We ran DFT-r2SCAN on the (11-20) face of CaNi4B in P6/mmm, hexagonal (NM calculation) and found that its work function is 3.86 eV. We ran r2SCANh on Mg15PtHf16N32 in P-4m2, tetragonal and found that its density is 8.94 g/cm³ and its energy above competing phases is 38 meV/atom. We ran DFT-HSE06 on TiV2O4 in Fd-3m and found that its net magnetic moment is 0.00 μB/atom. When the (101) face of La3Mo2N6 in I4/mmm, tetragonal is calculated with DFT-r2SCAN, the work function is 2.99 eV. We ran r2SCAN+rVV10 on Sc4GeSi2Te in Cmcm and found that its volume is 20.0 Å³/atom. When Lu2Zr11C12 in P-3, trigonal is calculated with DFT-r2SCAN, the bulk modulus is 197 GPa. We ran vdW-DF-cx on ordered W0.5Mo0.5Te2 in Pmc21, orthorhombic and found that its formation energy is -0.16 eV/atom. When Ag_i in ordered ZrSe0.5S1.5 in R-3m, rhombohedral is calculated with r2SCAN+rVV10 (remark: may include the filling of a band), the binding energy of one added Ag atom is -0.05 eV. When ReRuAlSi2 in Cmcm, orthorhombic is calculated with DFT-r2SCAN, the bulk modulus is 234 GPa. We ran DFT-r2SCAN on Ni4AlSi3 in R3, rhombohedral and found that its volume is 11.3 Å³/atom. When Cu8Cd7PdAl8S24 in Cm, monoclinic is calculated with r2SCANh, the calculated band gap is 0.29 eV. When the (2-1-11) face of Ti6Cu8O3 in P-3, trigonal is calculated with DFT-r2SCAN, the surface energy is 1.59 J/m2. When AlB2-type MnB2 in P6/mmm, hexagonal is calculated with r2SCAN+rVV10, the net magnetic moment is 0.00 μB/atom. In experiments on MnB2 (P6/mmm), the saturation moment per atom is 0.0833 μB (AlB2 type, bulk magnetic measurements). When NaCuHgHfO4 in P2/m, monoclinic is calculated with DFT-HSE06, the volume is 14.8 Å³/atom. We ran DFT-r2SCAN on Sc5As4Se in R3m and found that its net magnetic moment is 0.00 μB/atom. We ran DFT-r2SCAN on CeTi14Sn4TcO40 in P1, triclinic and found that its formation energy is -2.92 eV/atom. We ran DFT-r2SCAN on V3Mn4Al in Im-3m, cubic and found that its volume is 13.5 Å³/atom. When the (110) surface of Li8MgNi in P4/nmm is calculated with DFT-r2SCAN, the work function is 3.20 eV. When ThAl4 in P6/mmm, hexagonal is calculated with DFT-r2SCAN, the calculated band gap is 0.00 eV. We ran HSEsol on Mg6Cd6Sn12P23H in P1, triclinic and found that its density is 4.19 g/cm³. We ran r2SCAN+rVV10 on Co20TaSe42 in P-3, trigonal and found that its volume is 18.1 Å³/atom. When the (010) face of LaAlBr6 in Pnna, orthorhombic is calculated with DFT-r2SCAN, the surface energy is 0.13 J/m2. When Si35C37 in P-42m, tetragonal is calculated with HSE06 (on a learned potential's structures, which DFT didn't relax again where its forces were small, with any size correction from that potential's own relaxations, and in HSE06's lattice) (remark: here with no correction for the supercell's size), the migration barrier for interstitial Cu along the easiest path, by HSE06 is 0.77 eV. We ran r2SCAN+rVV10 on BaIn2Te2 in Pmm2 and found that its formation energy is -0.91 eV/atom.